formula  symmetry  functional  result
ZrIrCoAl  F-43m  LDA  density of states N(E) averaged over approximately E_F ± 0.2 eV 0.593 states/eV per atom; avg. Fermi velocity v_F 3.140 10⁵ m/s; spin polarisation near the Fermi level -1.41 %; maximum spin magnetic moment on a single atom 0.706 μ_B
Ti5Ir  Cmmm  r2SCAN  formation energy per atom -0.38 eV/atom